Relaxed structures from a DFT study of interstitial C near the interface of Al2O3 on 4H-SiC(0001)

They can include metastable forms and reference structures, such as a clean host or a free molecule. Learned potentials proposed many of the starting structures, and made any amorphous part.

A periodic cell (Al50C76H4O81Si75, charge -2), relaxed in HSE06:
286
Lattice="11.0974 0 0 -0.4268 11.0892 0 0.2194 0.2714 24.2736" pbc="T T T"
C 8.171 0.778 0.12
C 10.321 3.065 0.216
C 7.309 3.728 0.207
C 4.277 4.415 0.167
C 6.484 6.636 0.214
C 0.434 8.189 0.203
C 8.68 8.894 0.239
C 5.583 9.607 0.173
C 0.051 0.074 0.282
C 5.169 1.496 0.31
C 3.428 7.497 0.261
C 2.582 10.461 0.262
C 2.208 2.319 0.365
C 1.288 5.218 0.36
C 9.458 5.961 0.42
Si 6.478 0.244 0.808
Si 8.601 2.503 0.794
Si 5.603 3.248 0.844
Si 4.736 6.167 0.759
Si 6.898 8.382 0.783
Si 0.453 1.824 0.885
Si 7.729 5.431 0.903
Si 1.703 6.997 0.866
Si 3.917 9.19 0.9
Si 0.868 9.884 0.881
Si 8.996 10.663 0.858
Si 3.484 1.054 0.98
Si 2.632 4.037 1.001
Si 9.912 7.682 0.99
Si 10.703 4.724 1.053
C 6.464 0.275 2.718
C 8.596 2.504 2.718
C 5.601 3.247 2.74
C 4.738 6.194 2.679
C 6.92 8.419 2.686
C 9.017 10.651 2.75
C 3.465 1.044 2.817
C 0.485 1.792 2.772
C 2.616 4.012 2.841
C 7.734 5.453 2.781
C 1.752 6.953 2.763
C 9.885 7.691 2.836
C 3.892 9.184 2.767
C 0.908 9.915 2.763
C 10.717 4.728 2.878
Si 5.206 7.911 3.328
Si 1.749 0.547 3.418
Si 9.863 1.286 3.396
Si 6.888 2.005 3.368
Si 3.911 2.775 3.436
Si 8.996 4.217 3.434
Si 6.021 4.971 3.386
Si 3.052 5.749 3.414
Si 8.166 7.186 3.411
Si 2.179 8.681 3.408
Si 10.296 9.427 3.423
Si 7.309 10.139 3.379
Si 4.335 10.896 3.416
Si 0.909 3.499 3.462
Si 0.065 6.466 3.464
C 5.225 7.888 5.194
C 1.744 0.559 5.295
C 9.863 1.287 5.289
C 6.878 2 5.266
C 3.898 2.77 5.308
C 0.912 3.505 5.329
C 9.013 4.225 5.311
C 6.034 4.96 5.274
C 3.054 5.742 5.298
C 0.071 6.465 5.329
C 8.178 7.19 5.293
C 2.18 8.693 5.286
C 10.296 9.433 5.302
C 7.3 10.138 5.271
C 4.306 10.894 5.292
Si 3.949 9.109 5.845
Si 6.44 0.271 5.924
Si 3.446 1.046 5.936
Si 0.469 1.783 5.942
Si 8.57 2.503 5.926
Si 5.614 3.239 5.927
Si 2.624 4.017 5.938
Si 10.724 4.74 5.945
Si 7.737 5.469 5.925
Si 4.775 6.201 5.926
Si 1.781 6.976 5.95
Si 9.882 7.703 5.941
Si 6.889 8.413 5.937
Si 0.905 9.931 5.944
Si 8.994 10.649 5.924
C 4.216 8.809 7.579
C 6.407 0.264 7.792
C 3.384 1.163 7.797
C 0.448 1.808 7.821
C 8.558 2.505 7.808
C 5.614 3.205 7.808
C 2.607 4.056 7.813
C 10.725 4.749 7.82
C 7.762 5.466 7.8
C 4.81 6.105 7.801
C 1.782 6.989 7.819
C 9.921 7.715 7.814
C 6.964 8.398 7.814
C 0.818 9.98 7.812
C 8.958 10.666 7.801
Si 8.088 0.777 8.438
Si 5.127 1.48 8.439
Si 2.151 2.367 8.446
Si 10.26 3.022 8.432
Si 7.307 3.761 8.441
Si 4.353 4.445 8.433
Si 9.458 6 8.439
Si 3.537 7.361 8.423
Si 8.612 8.916 8.447
Si 10.64 11.169 8.432
Si 1.335 5.275 8.451
Si 6.487 6.69 8.453
Si 0.527 8.234 8.469
Si 5.605 9.612 8.47
Si 2.353 10.692 8.632
C 3.611 9.557 8.696
C 8.078 0.793 10.338
C 5.141 1.535 10.315
C 10.246 3.014 10.311
C 4.341 4.469 10.325
C 9.469 6.016 10.313
C 3.488 7.362 10.328
C 8.592 8.937 10.33
C 10.651 11.163 10.312
C 2.158 2.365 10.361
C 7.324 3.797 10.351
C 1.321 5.246 10.35
C 6.489 6.686 10.351
C 0.509 8.216 10.368
C 5.66 9.619 10.395
C 2.426 10.63 10.544
Si 3.792 9.237 10.579
Si 0.446 1.796 10.89
Si 8.537 2.506 10.888
Si 5.628 3.253 10.893
Si 2.624 4.06 10.933
Si 10.699 4.746 10.93
Si 1.789 6.95 10.945
Si 8.952 10.672 10.905
Si 6.368 0.255 10.978
Si 3.432 1.171 11.035
Si 7.803 5.532 11.024
Si 4.782 6.203 10.952
Si 9.881 7.738 10.958
Si 6.887 8.405 11.025
Si 0.822 9.961 11.016
H 0.472 1.729 12.368
H 4.78 6.134 12.445
O 10.621 4.665 12.517
O 3.607 9.26 12.502
O 9.046 10.752 12.544
O 6.118 0.301 12.61
O 8.429 2.463 12.559
O 5.664 3.23 12.572
O 2.807 4.079 12.617
O 1.84 6.892 12.618
O 9.76 7.884 12.621
O 6.941 8.22 12.623
O 3.646 1.293 12.713
O 8.063 5.648 12.669
O 0.751 9.735 12.659
Al 4.165 10.766 13.37
Al 4.101 2.994 13.529
Al 9.357 4.141 13.62
Al 8.159 7.398 13.555
Al 2.11 8.536 13.568
Al 9.539 1.068 13.739
Al 10.154 9.454 13.672
Al 6.911 2.417 13.771
Al 2.553 5.458 13.896
O 10.308 2.639 14.132
O 10.385 11.126 14.473
O 7.94 1.055 14.6
O 7.764 3.794 14.607
O 8.718 8.885 14.62
O 2.724 10.136 14.594
O 5.217 2.119 14.681
O 3.943 4.45 14.715
O 2.889 7.106 14.709
O 0.501 8.859 14.8
Al 1.014 10.947 14.865
O 1.943 1.577 14.952
Al 0.691 2.77 15.048
O 1.284 4.527 14.952
O 9.787 5.247 15.04
O 7.641 6.817 15.248
O 5.087 10.592 15.172
Al 7.997 5.149 15.72
Al 6.677 11.21 15.775
Al 0.166 5.477 15.958
Al 3.79 9.651 16.066
Al 4.755 1.348 16.188
Al 8.153 8.384 16.21
Al 4.448 4.381 16.393
Al 2.842 7.174 16.457
O 10.925 2.405 16.646
O 0.975 6.896 16.596
Al 0.372 8.622 16.596
O 0.551 10.64 16.657
O 6.223 4.388 16.782
O 4.532 8.036 16.809
O 6.396 1.376 16.92
O 2.309 8.886 16.875
O 7.358 10.02 16.879
O 4.049 2.759 17.102
O 3.44 11.146 17.056
O 9.698 8.443 17.169
O 8.905 5.083 17.319
O 3.26 5.544 17.255
Al 0.211 0.937 17.526
O 0.358 4.711 17.631
Al 6.832 2.951 17.689
O 7.286 7.458 17.715
Al 10.035 3.584 17.757
Al 1.898 10.442 17.872
O 8.514 2.652 18.1
Al 5.622 7.793 18.188
O 1.805 1.105 18.387
Al 1.895 5.162 18.398
Al 8.645 6.496 18.351
Al 3.274 2.085 18.526
O 9.632 11.253 18.531
O 0.577 9.05 18.643
Al 7.131 10.324 18.668
O 5.547 9.492 18.883
Al 9.9 9.059 18.983
O 2.386 3.542 19.18
O 10.608 2.654 19.259
Al 9.141 1.482 19.397
O 6.155 3.462 19.366
O 9.818 7.238 19.431
O 2.68 10.008 19.373
O 4.592 1.188 19.481
O 5.359 6.465 19.507
O 7.368 0.815 19.555
O 8.191 9.309 19.608
O 1.703 6.42 19.68
Al 4.302 10.471 19.665
O 8.129 5.521 19.755
Al 1.783 8.408 19.837
Al 6.474 5.12 19.932
Al 1.02 2.825 20.09
Al 5.911 2.048 20.45
O 3.388 8.124 20.594
Al 9.426 6.282 20.922
O 10.211 9.705 20.947
O 1.51 1.363 21.046
Al 4.43 6.886 21.055
O 9.608 1.158 21.201
O 0.699 4.161 21.192
Al 1.509 5.795 21.42
Al 8.524 9.187 21.406
O 4.516 10.316 21.431
Al 11.144 0.267 21.493
O 1.372 9.054 21.527
O 4.417 2.546 21.611
O 3.429 5.463 21.6
O 11.021 6.825 21.73
O 8.284 7.398 21.708
O 7.2 2.335 21.788
O 6.455 5.144 21.771
O 5.734 7.868 21.847
O 9.252 4.684 22.005
Al 3.03 9.322 22.034
O 7.27 10.351 21.967
Al 2.979 1.437 22.126
Al 8.253 0.937 22.382
Al 7.659 3.952 22.517
Al -0.002 8.504 22.537
Al 5.753 9.586 22.487
Al 3.937 4.053 22.62
Al 6.889 6.778 22.566
Al 10.848 4.204 22.732
O 2.754 10.952 23.03
O 0.378 0.344 23.142
O 3.538 8.044 23.122
O 9.372 9.136 23.116
O 2.603 2.807 23.182
O 1.234 5.255 23.219
H 5.364 1.761 23.491
H 9.729 6.279 23.607

A periodic cell (Al100C151H8O162Si150, charge +2), relaxed in HSE06:
571
Lattice="10.6706 11.0892 0 -11.5242 11.0892 0 0.2194 0.2714 24.2736" pbc="T T T"
C -3.36 11.877 0.127
C 7.739 11.875 0.124
C -0.784 3.069 0.223
C -3.795 3.736 0.217
C -4.624 6.646 0.229
C 0.423 8.199 0.2
C -5.523 9.617 0.187
C 5.575 9.616 0.182
C -1.211 14.164 0.227
C -4.221 14.825 0.215
C -7.254 15.511 0.172
C 3.845 15.518 0.183
C -5.049 17.733 0.22
C 0 19.288 0.21
C -2.852 19.992 0.246
C 0.046 0.08 0.289
C -7.678 7.508 0.281
C 3.418 7.505 0.276
C -2.432 8.904 0.255
C -8.521 10.468 0.274
C 2.575 10.472 0.268
C -0.386 11.175 0.284
C -6.362 12.594 0.319
C 4.736 12.598 0.32
C 2.204 2.323 0.368
C 1.278 5.219 0.356
C -1.648 5.969 0.429
C 1.776 13.419 0.37
C 0.853 16.316 0.369
C -2.073 17.059 0.43
Si 4.729 6.171 0.747
Si -2.502 2.51 0.79
Si -6.369 6.183 0.769
Si 1.686 6.998 0.843
Si -4.216 8.391 0.793
Si 6.893 8.39 0.772
Si -5.051 11.343 0.805
Si 6.049 11.346 0.795
Si -2.928 13.6 0.792
Si -5.927 14.344 0.84
Si 5.171 14.352 0.845
Si 0.449 1.828 0.881
Si -3.378 5.44 0.903
Si -7.188 9.201 0.905
Si 3.909 9.201 0.891
Si -10.233 9.889 0.884
Si 0.856 9.893 0.864
Si -2.111 10.673 0.854
Si 8.991 10.671 0.852
Si 0.02 12.923 0.88
Si -3.801 16.527 0.898
Si 1.267 18.096 0.867
Si 2.625 4.04 0.994
Si -0.404 4.727 1.047
Si -1.197 7.691 0.983
Si -8.045 12.149 0.984
Si 3.051 12.156 0.978
Si 2.199 15.137 1.001
Si -1.618 18.78 0.987
Si -0.827 15.821 1.056
C -2.506 2.513 2.726
C -6.369 6.219 2.709
C 4.728 6.201 2.686
C -4.199 8.431 2.715
C 6.913 8.431 2.692
C -5.064 11.377 2.726
C 6.037 11.38 2.722
C -2.932 13.604 2.727
C -5.929 14.344 2.748
C 0.483 1.795 2.778
C 2.608 4.013 2.844
C -3.374 5.464 2.791
C 1.734 6.945 2.754
C -1.225 7.701 2.841
C -7.215 9.198 2.78
C 3.882 9.192 2.785
C -10.191 9.918 2.777
C 0.896 9.926 2.758
C -2.084 10.662 2.757
C 9.016 10.66 2.755
C -8.06 12.138 2.83
C 3.036 12.144 2.827
C 0.056 12.888 2.779
C 5.168 14.353 2.754
C -3.798 16.552 2.788
C 1.316 18.05 2.776
C -1.648 18.788 2.845
C -0.39 4.729 2.881
C 2.183 15.109 2.851
C -0.813 15.824 2.888
Si 5.207 7.911 3.286
Si 2.142 8.672 3.344
Si -1.235 1.296 3.389
Si -2.112 4.227 3.426
Si -5.088 4.993 3.386
Si 3.038 5.745 3.395
Si 0.042 6.464 3.447
Si -2.948 7.198 3.403
Si -5.92 7.943 3.356
Si -8.917 8.685 3.409
Si -0.812 9.436 3.41
Si -3.79 10.154 3.374
Si 7.314 10.155 3.363
Si -6.761 10.902 3.412
Si 4.342 10.922 3.381
Si -9.776 11.639 3.416
Si 1.317 11.644 3.407
Si -1.664 12.387 3.391
Si -4.638 13.105 3.361
Si 6.459 13.115 3.359
Si -7.618 13.866 3.429
Si 3.479 13.879 3.431
Si -2.533 15.315 3.43
Si -5.508 16.065 3.374
Si 2.614 16.846 3.413
Si -3.364 18.283 3.399
Si -1.229 20.523 3.414
Si 0.901 3.501 3.454
Si 0.477 14.596 3.459
Si -0.37 17.561 3.459
C 5.214 7.895 5.197
C 2.132 8.662 5.244
C -1.234 1.298 5.293
C 0.905 3.504 5.333
C -2.101 4.24 5.313
C -5.082 4.995 5.287
C 3.039 5.734 5.299
C 0.041 6.46 5.326
C -2.943 7.208 5.298
C -5.924 7.947 5.268
C -8.913 8.685 5.304
C -0.8 9.438 5.306
C -3.79 10.157 5.276
C 7.307 10.157 5.273
C -6.774 10.902 5.3
C 4.319 10.892 5.295
C -9.77 11.64 5.306
C 1.327 11.643 5.304
C -1.657 12.388 5.295
C -4.643 13.109 5.271
C 6.446 13.113 5.274
C -7.626 13.86 5.315
C 3.472 13.862 5.319
C 0.482 14.597 5.338
C -2.521 15.331 5.319
C -5.501 16.065 5.277
C 2.614 16.831 5.307
C -0.372 17.559 5.337
C -3.37 18.296 5.3
C -1.23 20.525 5.305
Si 3.886 9.11 5.555
Si 0.476 1.777 5.934
Si 2.614 3.996 5.931
Si -0.391 4.73 5.936
Si -3.375 5.487 5.92
Si -6.35 6.233 5.922
Si 4.754 6.19 5.893
Si 1.74 6.934 5.916
Si -1.239 7.708 5.923
Si -4.224 8.44 5.914
Si 6.886 8.443 5.899
Si -7.202 9.177 5.919
Si 0.9 9.928 5.918
Si -2.094 10.665 5.913
Si 9.016 10.664 5.913
Si -5.068 11.387 5.91
Si 6.041 11.39 5.9
Si -8.058 12.129 5.923
Si 3.026 12.142 5.916
Si 0.044 12.877 5.935
Si -2.949 13.609 5.924
Si 8.15 13.61 5.92
Si -5.911 14.34 5.912
Si 5.183 14.363 5.918
Si 2.189 15.109 5.934
Si -0.808 15.832 5.944
Si -3.797 16.569 5.92
Si 1.335 18.055 5.943
Si -1.657 18.797 5.923
Si 0.481 21.004 5.929
C 3.791 8.697 7.406
C 0.48 1.78 7.819
C 2.615 3.998 7.822
C -0.394 4.734 7.82
C -3.361 5.501 7.802
C 4.776 6.162 7.799
C 1.713 6.917 7.814
C -1.227 7.719 7.803
C -4.224 8.444 7.802
C 6.858 8.451 7.806
C -7.207 9.182 7.814
C 0.922 9.919 7.821
C -2.094 10.666 7.801
C 9.008 10.669 7.804
C -5.075 11.384 7.796
C 6.05 11.446 7.796
C -8.058 12.134 7.807
C 3.029 12.214 7.81
C 0.053 12.878 7.824
C -2.953 13.614 7.814
C 8.152 13.632 7.81
C -5.902 14.338 7.801
C 5.189 14.382 7.808
C 2.187 15.13 7.821
C -0.808 15.834 7.827
C -3.792 16.585 7.805
C 4.323 17.328 7.811
C 1.332 18.054 7.827
C -1.659 18.8 7.801
C 0.483 21 7.814
C 3.991 9.674 8.171
Si -0.811 3.007 8.438
Si -1.661 5.997 8.445
Si -2.525 8.94 8.439
Si -0.402 11.152 8.441
Si -3.389 11.887 8.441
Si 7.757 11.925 8.444
Si -6.344 12.617 8.425
Si 4.758 12.678 8.444
Si -9.331 13.357 8.449
Si -1.248 14.105 8.439
Si -7.185 15.527 8.444
Si 3.902 15.612 8.443
Si -2.084 17.082 8.445
Si -2.92 20.026 8.441
Si -0.792 22.227 8.437
Si 1.299 5.185 8.465
Si -4.639 6.723 8.452
Si 3.402 7.17 8.49
Si 0.464 8.186 8.467
Si -5.501 9.666 8.457
Si -8.485 10.416 8.453
Si 1.744 13.439 8.456
Si -4.209 14.868 8.458
Si 6.891 14.889 8.459
Si 0.897 16.34 8.464
Si -5.057 17.797 8.47
Si 3.038 18.552 8.455
Si 0.051 19.278 8.452
Si 5.846 9.791 8.589
Si 2.439 10.657 8.594
C -0.823 2.999 10.314
C -1.641 6.015 10.313
C -4.633 6.718 10.332
C 3.457 7.458 10.328
C 8.576 8.949 10.317
C -2.527 8.95 10.314
C -0.375 11.13 10.323
C -3.41 11.882 10.335
C 7.7 11.893 10.336
C -6.348 12.648 10.294
C 4.75 12.659 10.311
C -1.257 14.087 10.316
C -7.194 15.583 10.336
C 3.903 15.596 10.335
C -2.07 17.102 10.314
C -5.059 17.808 10.346
C 0.056 19.264 10.341
C -0.794 22.216 10.317
C 1.327 5.215 10.368
C 0.48 8.179 10.351
C -5.513 9.665 10.359
C 5.627 9.686 10.421
C -8.489 10.434 10.356
C 2.576 10.474 10.43
C -9.324 13.378 10.356
C 1.769 13.398 10.364
C -4.203 14.898 10.371
C 6.899 14.904 10.371
C 0.898 16.312 10.369
C 3.028 18.546 10.35
Si 0.477 1.771 10.903
Si -0.418 4.736 10.947
Si -2.112 10.668 10.914
Si 9.008 10.671 10.913
Si 0.041 12.87 10.908
Si -2.972 13.601 10.904
Si 8.135 13.616 10.907
Si -5.898 14.355 10.929
Si 5.201 14.387 10.931
Si -0.839 15.826 10.945
Si 4.338 17.33 10.944
Si 2.625 4.007 10.957
Si -3.316 5.564 11.035
Si 4.774 6.22 10.951
Si 1.734 6.932 10.977
Si -1.255 7.734 10.967
Si -4.229 8.434 10.995
Si 6.903 8.419 11.032
Si -7.22 9.178 10.958
Si 3.886 9.195 10.959
Si 0.871 9.89 10.997
Si -5.124 11.39 10.98
Si 5.996 11.436 11.018
Si -8.033 12.161 10.961
Si 3.063 12.21 11.005
Si 2.201 15.124 10.959
Si -3.733 16.637 11.04
Si 1.327 18.026 10.972
Si -1.658 18.819 10.963
Si 0.483 20.978 10.956
H 0.501 1.728 12.376
H 4.718 6.224 12.436
H 0.081 12.813 12.38
H 4.315 17.301 12.433
O -0.534 4.67 12.525
O -2.024 10.745 12.542
O 9.069 10.746 12.541
O -0.962 15.753 12.524
O 2.785 4.027 12.632
O 1.834 6.897 12.624
O -1.36 7.909 12.615
O -4.194 8.302 12.59
O 6.92 8.287 12.62
O -7.338 9.27 12.606
O 3.804 9.29 12.588
O 0.865 9.669 12.624
O -5.348 11.441 12.606
O 5.76 11.485 12.635
O -7.888 12.256 12.634
O -3.089 13.54 12.561
O 8.009 13.542 12.561
O -5.911 14.288 12.595
O 5.194 14.307 12.597
O 2.367 15.131 12.634
O 1.408 17.978 12.63
O -1.773 18.994 12.611
O 0.459 20.772 12.595
O -3.114 5.738 12.656
O 3.217 12.281 12.665
O -3.534 16.817 12.66
Al -6.847 10.833 13.481
Al 4.251 10.844 13.491
Al -3.005 7.436 13.559
Al -7.499 13.988 13.563
Al 3.618 14.037 13.575
Al -3.395 18.513 13.571
Al -1.724 4.093 13.681
Al 1.948 8.46 13.725
Al -0.95 9.43 13.712
Al -2.154 15.173 13.676
Al 1.583 19.584 13.682
Al -1.345 20.523 13.698
Al -1.957 12.127 13.764
Al 9.144 12.128 13.764
Al -4.614 13.453 13.759
Al 6.487 13.457 13.762
Al 2.125 16.523 13.947
Al 2.557 5.395 13.965
O -0.759 2.61 14.131
O -1.184 13.694 14.132
O -0.617 11.108 14.415
O 10.488 11.117 14.405
O -3.347 3.778 14.586
O -2.423 8.914 14.618
O -8.378 10.144 14.596
O 2.7 10.118 14.586
O -3.564 12.117 14.603
O 7.538 12.121 14.61
O -6.376 13.04 14.635
O 4.727 13.069 14.647
O -3.776 14.862 14.586
O -2.813 19.992 14.618
O 3.939 4.385 14.736
O 2.851 7.067 14.733
O 3.513 15.502 14.74
O 2.447 18.18 14.729
O 0.44 8.735 14.797
O 0.053 19.864 14.779
Al -10.001 11.052 14.887
Al 1.088 11.061 14.896
O -9.492 12.766 14.88
O 1.599 12.765 14.895
O 1.264 4.541 14.969
O 0.841 15.64 14.961
Al 0.706 2.791 15.07
O -1.321 5.214 15.062
O -5.95 10.475 15.14
O 5.137 10.485 15.135
Al 0.281 13.892 15.071
O -1.749 16.298 15.058
O -3.465 6.818 15.24
O -3.88 17.906 15.244
Al -3.138 5.139 15.731
Al -3.562 16.223 15.731
Al -4.41 11.181 15.782
Al 6.682 11.19 15.786
Al 0.142 5.482 15.997
Al -0.284 16.576 15.989
Al -7.278 9.62 16.07
Al 3.813 9.618 16.065
Al -2.955 8.382 16.228
Al -6.775 12.463 16.247
Al -3.368 19.474 16.224
Al 4.315 12.477 16.251
Al -7.074 15.477 16.425
Al 4.02 15.49 16.43
Al 2.837 7.161 16.496
Al 2.411 18.258 16.489
O -0.145 2.385 16.637
O 0.977 6.881 16.647
Al 0.367 8.608 16.628
O -10.515 10.685 16.628
O 0.578 10.679 16.629
O -0.569 13.48 16.64
O 0.547 17.981 16.625
Al -0.051 19.71 16.61
O -6.572 8.012 16.827
O 4.523 8.01 16.817
O -8.791 8.888 16.846
O 2.302 8.883 16.843
O -5.287 15.464 16.758
O 5.808 15.466 16.762
O -3.734 10.014 16.901
O 7.361 10.014 16.892
O -5.117 12.472 16.892
O 5.973 12.474 16.899
O -7.628 11.125 17.026
O 3.462 11.127 17.012
O -7.466 13.859 17.137
O 3.624 13.869 17.142
O -1.401 8.453 17.159
O -1.818 19.55 17.156
O -2.205 5.069 17.324
O 3.258 5.531 17.265
O -2.63 16.16 17.323
O 2.827 16.629 17.27
Al 0.232 0.951 17.585
O 0.35 4.692 17.644
Al -0.194 12.042 17.583
O -0.075 15.791 17.64
O -3.812 7.446 17.714
Al -4.671 14.034 17.699
Al 6.424 14.039 17.704
O -4.233 18.54 17.711
Al -1.059 3.564 17.758
Al -1.484 14.66 17.758
Al -9.178 10.444 17.86
Al 1.919 10.445 17.856
O -2.991 13.719 18.097
O 8.104 13.717 18.101
Al -5.473 7.783 18.206
Al 5.628 7.783 18.196
Al 1.883 5.163 18.415
Al -2.459 6.482 18.364
O -9.676 12.188 18.389
O 1.422 12.186 18.385
Al 1.455 16.259 18.419
Al -2.882 17.574 18.363
O 9.651 11.214 18.545
O 0.576 9.06 18.623
O -1.439 11.219 18.551
Al -8.239 13.198 18.579
Al 2.851 13.205 18.584
O 0.154 20.156 18.624
Al -3.976 10.312 18.686
Al 7.125 10.309 18.682
O -5.553 9.481 18.893
O 5.544 9.481 18.884
Al -1.206 9.072 18.981
Al -1.627 20.167 18.979
O -0.453 2.591 19.225
O 2.383 3.552 19.205
O -0.884 13.694 19.232
O 1.95 14.645 19.209
O -8.399 9.989 19.349
O 2.701 9.982 19.34
O -1.284 7.242 19.427
Al -2.376 12.545 19.402
Al 8.721 12.54 19.403
O -5.36 14.548 19.36
O 5.734 14.55 19.365
O -1.706 18.335 19.426
O -5.741 6.46 19.517
O 5.358 6.457 19.507
O -6.921 12.272 19.483
O 4.172 12.274 19.482
O -2.91 9.306 19.62
O 8.188 9.303 19.616
O -4.154 11.901 19.552
O 6.942 11.897 19.553
O 1.696 6.429 19.681
Al -6.791 10.464 19.679
Al 4.308 10.465 19.672
O 1.267 17.522 19.687
O -2.969 5.516 19.77
Al 1.778 8.416 19.837
O -3.393 16.608 19.768
Al 1.352 19.51 19.841
Al -4.625 5.119 19.949
Al -5.048 16.205 19.941
Al 1.018 2.827 20.112
Al 0.585 13.927 20.121
Al -5.604 13.136 20.454
Al 5.489 13.138 20.456
O -7.725 8.124 20.621
O 3.37 8.119 20.619
Al -1.672 6.291 20.927
Al -2.096 17.384 20.926
Al 4.425 6.88 21.046
O -0.893 9.692 20.973
O -1.318 20.787 20.963
Al -6.673 6.888 21.059
O -10.007 12.451 21.054
O 1.089 12.457 21.052
O 0.673 4.17 21.187
O -1.912 12.244 21.203
O 9.187 12.244 21.205
O 0.249 15.267 21.199
Al 1.5 5.803 21.421
Al -2.589 9.187 21.416
Al 8.515 9.188 21.41
O -6.593 10.323 21.444
O 4.505 10.32 21.436
Al 1.077 16.899 21.429
O 1.366 9.094 21.521
Al 10.726 11.349 21.5
Al -0.375 11.352 21.495
O 0.939 20.18 21.527
O 3.419 5.468 21.608
O -7.105 13.638 21.61
O 3.991 13.643 21.613
O 2.993 16.56 21.612
O -0.075 6.84 21.733
O -2.818 7.399 21.723
O -0.503 17.93 21.739
O -3.244 18.491 21.719
O -4.655 5.144 21.787
O -4.322 13.427 21.793
O 6.774 13.425 21.795
O -5.081 16.232 21.779
O -5.374 7.872 21.86
O 5.72 7.866 21.854
O -1.854 4.692 22.019
Al -8.073 9.326 22.047
Al 3.024 9.328 22.038
O -3.839 10.357 21.976
O 7.261 10.352 21.976
O -2.281 15.786 22.02
Al -8.539 12.524 22.132
Al 2.556 12.534 22.131
Al -3.272 12.029 22.381
Al 7.826 12.027 22.377
Al -3.444 3.955 22.52
Al -0.019 8.529 22.514
Al -5.354 9.59 22.494
Al 5.743 9.585 22.484
Al -3.869 15.044 22.518
Al -0.437 19.614 22.527
Al -4.216 6.782 22.573
Al -7.586 15.145 22.613
Al 3.515 15.154 22.621
Al -4.641 17.868 22.562
Al -0.262 4.203 22.73
Al -0.689 15.307 22.74
O 2.76 10.964 23.047
O -7.566 8.059 23.146
O 3.535 8.074 23.146
O -1.746 9.148 23.134
O -8.341 10.958 23.051
O -0.048 11.449 23.147
O -2.162 20.237 23.128
O 2.609 2.807 23.19
O 1.22 5.248 23.221
O -11.141 11.438 23.152
O 2.183 13.904 23.193
O 0.796 16.35 23.232
H -6.168 12.859 23.499
H 4.929 12.869 23.5
H -1.378 6.286 23.614
H -1.798 17.378 23.616
